compound & system & theory & atoms-in-molecules (AIM) charge on Ru in the ground state [e] & Bader atomic charge q(Ru) in the core-hole final state, hole charge counted [e] & max–min spread in initial-state Ru 3d5/2 chemical shifts among like atoms [eV] \\
\hline
bare Ru(0001) & surface Ru atom (bonded to 9 Ru, and to O of the adsorbate; level with the adsorbate-free surface's top heavy atom; one of 2 alike) beside intact adsorbed CF3COOH, coverage 0.99 per nm² & r²SCAN on r²SCAN+rVV10 geometries & 0.14 & -0.15 & 0.09 \\